1. a-TiO2 (4.1 OH/nm²), reaction C5H7O2* + H2 → Hacac + H* at a full inhibitor layer of acetylacetone (enol) (bound by Hacac + OH* → C5H7O2* + H2O; 2.0 per nm²), A = 1.46 nm² per cell: r2SCAN+rVV10 (remark: one patch of a glass that a learned potential made) dTS(H–O) of the bond formed in the reaction 1.22 Å, dTS(H–Ti) of the bond formed in the reaction 1.83 Å, interatomic H–H distance at the TS for a bond that breaks 0.98 Å, O-Ti interatomic distance at the TS geometry (shorter of two bonds broken in the reaction) 2.01 Å, oxygen–titanium distance in the transition state for the longer of the two such bonds broken in the reaction 3.22 Å, lower bound on the saddle-point imaginary frequency 550 cm^-1
2. bare W(110), reaction C11H19O2* + H2O → Hthd + OH* at a full inhibitor layer of 2,2,6,6-tetramethyl-3,5-heptanedione (enol) (bound by Hthd → C11H19O2* + ½ H2; 1.3 per nm²), 1.48 nm² cell: r2SCAN+rVV10 dTS(H–O) of the bond formed in the reaction 1.27 Å, dTS(O–H) of the bond cleaved in the reaction 1.12 Å, smallest of the 4 scissile carbon–tungsten bond distances at the transition state 2.14 Å, longest carbon–tungsten distance in the transition state among the 4 such bonds broken in the reaction 2.43 Å, smallest of the 6 scissile oxygen–tungsten bond distances at the transition state 2.05 Å, longest oxygen–tungsten distance in the transition state among the 6 such bonds broken in the reaction 2.96 Å
3. Mo (110), bare, reaction C5H7O2* + H2 → Hacac + H* at a full inhibitor layer of acetylacetone (enol) (bound by Hacac → C5H7O2* + ½ H2; 3.3 per nm²), A = 1.54 nm² per cell: r2SCAN+rVV10 dTS(H–O) of the bond formed in the reaction 1.17 Å, interatomic H–H distance at the TS for a bond that breaks 1.08 Å, smallest of the 4 scissile carbon–molybdenum bond distances at the transition state 2.13 Å, longest carbon–molybdenum distance in the transition state among the 4 such bonds broken in the reaction 2.47 Å, smallest of the 6 scissile oxygen–molybdenum bond distances at the transition state 2.16 Å, longest oxygen–molybdenum distance in the transition state among the 6 such bonds broken in the reaction 3.01 Å
4. OH-terminated α-cristobalite SiO2(101), 4.9 single SiOH/nm², reaction O-AlEt2* + H2O + H2O → O-AlEt(OH)* + C2H6 + H2O (co-reactant's ligand exchange; following O-H* + AlEt3 → O-AlEt2* + C2H6; the grafted Al is bonded to one O and one OH of the surface), A = 1.63 nm² per surface cell: r2SCAN+rVV10 transition-state interatomic distance of the H–O bond made in the reaction 1.00 Å, transition-state interatomic distance of the H–C bond made in the reaction 1.53 Å, transition-state interatomic distance of the Al–O bond made in the reaction 1.80 Å, R(O-H) in the transition-state geometry, shorter of the two bonds broken 1.13 Å, TS bond length of the longer of the two O–H bonds that are cleaved 1.65 Å, d(Al–C) at the TS (bond cleaved) 2.08 Å
5. hydroxylated wurtzite ZnO(0001) (5.6 bridging OH/nm²), reaction O-H* + RuO4 → O-RuO3(OH)*, A = 1.08 nm² per cell: r2SCAN+rVV10 (remark: the polar slab has an unscreened field) dTS(H–O) of the bond formed in the reaction 1.21 Å, dTS(Ru–O) of the bond formed in the reaction 1.80 Å, dTS(O–H) of the bond cleaved in the reaction 1.21 Å, lower bound on the saddle-point imaginary frequency 425 cm^-1, zero-point energy correction to the transition-state energy relative to the separated reactants -0.05 eV
6. hydroxylated m-HfO2(-111), OH_t = 2.3 nm⁻² and OH_br = 2.3 nm⁻² (t = terminal, br = bridging), reaction O-H* + O-Hf(OH)3* → (O)2Hf(OH)2* + H2O (condensation; following O-H* + HfCl4 → O-HfCl3* + HCl and then O-HfCl3* + H2O → O-HfCl2(OH)* + HCl and then O-HfCl2(OH)* + H2O → O-HfCl(OH)2* + HCl and then O-HfCl(OH)2* + H2O → O-Hf(OH)3* + HCl; the grafted Hf is bonded to two O and one OH of the surface), A = 1.31 nm² per surface cell: r2SCAN+rVV10 transition-state interatomic distance of the H–O bond made in the reaction 1.14 Å, d(O–H) at the TS (bond cleaved) 1.33 Å, R(Hf-O) in the transition-state geometry, shorter of the two bonds broken 2.38 Å, TS bond length of the longer of the two Hf–O bonds that are cleaved 2.56 Å, lower bound on the imaginary mode frequency at the first-order saddle point 494 cm^-1
7. hydroxylated monoclinic ZrO2(-111), with 4.5 bridging OH per nm², reaction OH* + CF3COOH → O2CCF3* + H2O (surface group's replacement), 1.33 nm² cell: r2SCAN+rVV10 (remark: the saddle covers only a later part of the step) transition-state interatomic distance of the H–O bond made in the reaction 0.97 Å, transition-state interatomic distance of the Zr–O bond made in the reaction 2.47 Å, d(O–H) at the TS (bond cleaved) 2.09 Å, R(Zr-O) in the transition-state geometry, shorter of the two bonds broken 2.59 Å, TS bond length of the longer of the two Zr–O bonds that are cleaved 2.84 Å, lower bound on the imaginary mode frequency at the first-order saddle point 64 cm^-1
8. O-terminated TiN(111) with 1 ML O on the sites of the next N layer and H on 1/3 of the O atoms, reaction OH* + aniline → NHPh* + H2O, A = 0.93 nm² per cell: r2SCAN+rVV10 dTS(H–O) of the bond formed in the reaction 0.99 Å, dTS(Ti–N) of the bond formed in the reaction 2.15 Å, dTS(N–H) of the bond cleaved in the reaction 1.69 Å, smallest of the 3 scissile titanium–oxygen bond distances at the transition state 2.35 Å, longest titanium–oxygen distance in the transition state among the 3 such bonds broken in the reaction 3.79 Å, lower bound on the saddle-point imaginary frequency 113 cm^-1
9. a-Al2O3 (7.2 OH/nm²), reaction OH* + benzotriazole → C6H4N3* + H2O, A = 1.11 nm² per cell: r2SCAN+rVV10 (remark: one patch of a glass that a learned potential made; other bonds change too; the slab has a lower form) dTS(H–O) of the bond formed in the reaction 1.27 Å, dTS(Al–N) of the bond formed in the reaction 2.64 Å, dTS(N–H) of the bond cleaved in the reaction 1.21 Å, dTS(Al–O) of the bond cleaved in the reaction 1.82 Å, lower bound on the saddle-point imaginary frequency 386 cm^-1, zero-point energy correction to the transition-state energy relative to the separated reactants -0.01 eV
10. amorphous WO3 with 4.1 OH per nm² (a model of tungsten's native oxide), carrying the product of O-H* + Ru(EtCp)2 → O-Ru(EtCp)* + EtCpH, reaction Ru(EtCp)* + H2 → RuH(EtCp)* + H* (with that H on an atom that held the fragment), A = 1.46 nm² per cell: r2SCAN+rVV10 (remark: may be too low, as electrons probably enter the slab's coarsely sampled conduction band; one patch of a glass that a learned potential made) dTS(H–O) of the bond formed in the reaction 1.09 Å, dTS(Ru–H) of the bond formed in the reaction 1.69 Å, interatomic H–H distance at the TS for a bond that breaks 1.29 Å, lower bound on the saddle-point imaginary frequency 613 cm^-1, zero-point energy correction to the transition-state energy relative to the separated reactants 0.08 eV
11. NH2/NH3-terminated AlN(0001), with NH2 on 3/4 and NH3 on 1/4 of the topmost Al atoms, reaction N-H* + MoO2(acac)2 → N-MoO(OH)(acac)2* (MoO2(acac)2 = bis(acetylacetonato)dioxomolybdenum), A = 1.00 nm² per cell: r2SCAN+rVV10 (remark: crowded by its periodic images; other bonds change too; the polar slab has an unscreened field) dTS(H–O) of the bond formed in the reaction 1.09 Å, dTS(Mo–N) of the bond formed in the reaction 1.96 Å, dTS(N–H) of the bond cleaved in the reaction 1.45 Å, lower bound on the saddle-point imaginary frequency 181 cm^-1
12. a-Ta2O5 (4.7 OH/nm²), reaction C2H5O* → C2H4 + O* + H* at a full inhibitor layer of ethanol (bound by EtOH + OH* → C2H5O* + H2O; 4.7 per nm²), A = 1.27 nm² per cell: r2SCAN+rVV10 (remark: one patch of a glass that a learned potential made; the slab has a lower form) dTS(H–O) of the bond formed in the reaction 1.25 Å, dTS(O–C) of the bond cleaved in the reaction 2.07 Å, dTS(C–H) of the bond cleaved in the reaction 1.36 Å, lower bound on the saddle-point imaginary frequency 994 cm^-1, zero-point vibrational energy correction to the reaction barrier -0.19 eV
13. amorphous MoO3 slab with a surface OH density of 4.1 per nm², modeling the native oxide on molybdenum, reaction OH* + Hacac → acac* + H2O (Hacac = acetylacetone (enol)), A = 1.46 nm² per cell: r2SCAN+rVV10 (remark: one patch of a glass that a learned potential made) dTS(H–O) of the bond formed in the reaction 1.21 Å, dTS(Mo–O) of the bond formed in the reaction 1.93 Å, dTS(O–H) of the bond cleaved in the reaction 1.19 Å, dTS(Mo–O) of the bond cleaved in the reaction 2.07 Å, lower bound on the saddle-point imaginary frequency 433 cm^-1, zero-point energy correction to the transition-state energy relative to the separated reactants -0.04 eV
14. hydroxylated bixbyite In2O3(111), with 3.4 bridging OH per nm², reaction O-H* + Ti(OiPr)4 → O-Ti(OiPr)3* + iPrOH (first ligand exchange), 1.78 nm² cell: r2SCAN+rVV10 transition-state interatomic distance of the H–O bond made in the reaction 1.60 Å, transition-state interatomic distance of the Ti–O bond made in the reaction 1.94 Å, d(O–H) at the TS (bond cleaved) 1.01 Å, d(Ti–O) at the TS (bond cleaved) 2.46 Å, lower bound on the imaginary mode frequency at the first-order saddle point 64 cm^-1
15. native copper oxide modeled as Cu2O(100) with 5.6 bridging OH nm⁻², reaction C4H12NOSi* + H2O → C4H13NOSi + OH* at a full inhibitor layer of bis(dimethylamino)dimethylsilane (bound by SiMe2(NMe2)2 + H* → SiC4H12N* + C2H7N; 1.4 per nm²), A = 1.43 nm² per cell: r2SCAN+rVV10 (remark: the saddle may be that of another motion) dTS(H–O) of the bond formed in the reaction 0.97 Å, dTS(O–Cu) of the bond formed in the reaction 1.89 Å, dTS(O–H) of the bond cleaved in the reaction 3.24 Å, O-Cu interatomic distance at the TS geometry (shorter of two bonds broken in the reaction) 2.07 Å, oxygen–copper distance in the transition state for the longer of the two such bonds broken in the reaction 3.33 Å, lower bound on the saddle-point imaginary frequency 218 cm^-1
16. amorphous Si3N4 surface with 4.3 NH2 nm⁻² and 4.3 NH nm⁻², reaction N-H* + MoOF4 → N-MoF4(OH)*, A = 1.16 nm² per cell: r2SCAN+rVV10 (remark: one patch of a glass that a learned potential made; the saddle may be that of another motion; the slab has a lower form) dTS(H–O) of the bond formed in the reaction 0.97 Å, dTS(Mo–N) of the bond formed in the reaction 1.89 Å, dTS(N–H) of the bond cleaved in the reaction 3.60 Å, lower bound on the saddle-point imaginary frequency 50 cm^-1